Simulation summary

PtCo4Al5 (P4/m) by DFT (r2SCAN) -> net moment 0.19 μB per atom
cubic PdCu₄Sn (No. 216) by hybrid DFT (HSE06) (remark: doubtful: it includes the strain energy of another functional's geometry) -> energy of formation -0.12 eV per atom
cubic Lu₃PbC (No. 221) by DFT (r2SCAN) -> density of states within about 0.2 eV of the Fermi level 0.420 states/eV per atom, shear modulus (Hill average) 70.62 GPa, Young's modulus (Hill average) 168.8 GPa, elastic constant C11 199.7 GPa, elastic constant C12 38.53 GPa, elastic constant C44 64.65 GPa
C10H4Cl2N4S4 (P21/c) by rVV10 -> mean distance from the Cl site to its first shell of neighbours 1.727 Å
orthorhombic Co₄Al₃Ge (No. 47) by DFT-PBEsol -> net moment 0.17 μB per atom
orthorhombic HfMoWN₃ (No. 44) by DFT (r2SCAN) -> density of states within about 0.2 eV of the Fermi level 0.502 states/eV per atom
rhombohedral H₆SeSBr₂ (No. 160), +0.5% biaxial strain in the (0001) plane by rev-vdW-DF2 (remark: doubtful) -> hole mass (harmonic mean over directions) 0.794 m_e
tetragonal GeSe₂ (No. 92) by hybrid DFT (HSE06) -> theoretical smallest direct gap 2.468 eV, median energy of the optical transitions 5.506 eV [experimental value: GeSe2 (P21/c): band gap = 2.5 eV (crystalline)]
trigonal Pt₅S₈Se₂ (No. 164), +2% uniaxial strain along [1-100] by HSE06+D3 -> volume 19.1 Å³ per atom
triclinic C₄H₄N₂O₃ (No. 2), at 6 GPa by r²SCAN+D4 -> mean electron mass 1.59 electron masses
orthorhombic TbOF (No. 67) by DFT (r2SCAN) (remark: doubtful: the cell isn't fully relaxed) -> largest spin moment on one atom 5.827 μB
tetragonal Zr₄W (No. 87) by PET-OMat-S (machine-learned potential) (remark: without LO-TO splitting) -> top optical phonon 179 cm⁻¹